Within r²SCAN+U, T′-lanthanum cuprate is found to have a calculated band gap of 0.73 eV.